According to RPBE, the Σ9 (114)[1-10] symmetric tilt grain boundary in CsCl-type RuAl (remark: not checked against measurements) has a separation work of 3.27 J/m2.
At the RPBE level, the Σ13 (320)/[001] symmetric tilt boundary in a bcc molybdenum bicrystal (remark: not checked against measurements) shows a separation work of 3.99 J/m2.
According to RPBE, the FCC Cu symmetric tilt grain boundary (Σ33, rotation axis [1-10], GB plane (118)) (remark: not checked against measurements; a lower structure may exist; may depend on the cell's size) has a separation work of 2.19 J/m2.
At the DFT-r2SCAN level, symmetric [1-210] tilt GB on the (40-45) plane in hcp Ru (remark: not checked against measurements) shows a separation work of 4.88 J/m2.